Calculated properties

With r²SCAN with half a core hole, we obtain for an O atom (of a hydroxyl; neighbours Zn at 1.98 Å (which has 4 O), Zn at 2.05 Å (4 O), Zn at 2.21 Å (4 O); H at 0.969 Å; 0.97 Å from the defect) at interstitial H (charge +1; as a hydroxyl; nearest metals Zn at 2.4 Å, Zn at 2.4 Å, Zn at 2.5 Å, Zn at 2.9 Å and Zn at 2.9 Å) in amorphous indium-zinc oxide (1:3 In:Zn) (1 eV broadening, energy scale calibrated to ZnO's measured peak) (remark: such values missed their lab check; a learned potential made the glass) an oxygen K-edge XAS onset (0.25 Mb cross-section threshold) of 533.83 eV, an O K-edge absorption centroid position in the 528–548 eV window of 539.91 eV, a X-ray absorption peak energy E_p (O K edge, 1st of 2 peaks) of 536.5 eV and a photon energy of O K-edge absorption peak 2 of 2 of 540.2 eV.
With r²SCAN+rVV10, we obtain for the etch step (*Si)2(*SiH)SiBr + H2O(g) → (*Si)2SiBr(OH) + *SiH2 (H2O breaking the Si-Si dimer bond) on Si(100)-(2×1), with one H on each dimer atom (1.18 nm² cell) a length of the newly formed Si–O bond in the product of 1.65 angstrom and a length of the newly formed Si–H bond in the product of 1.48 angstrom.
Calculations on wurtzite ZnO with Na on 8.33% of the cation sites and Ga on 8.33% of the cation sites (stress-free, one quasi-random Zn40Na4Ga4O48 cell) with DFT (LDA) (remark: not checked against measurements) yield an ε_⊥^S (static, E ⊥ c) of 9.40 and a static dielectric constant along c at fixed strain of 10.34.
With HSE06 + Boltzmann transport with a constant relaxation time, we obtain for monoclinic Nb6C5 (r2SCAN structure, axes c < a < b) (remark: the same calculation in r2SCAN missed its lab check on Hall coefficients for a constant mean free path) an orientation-averaged normal Hall coefficient at 295 K (low field, negative for n-type conduction) of -1.81 ×10⁻¹⁰ m³/C.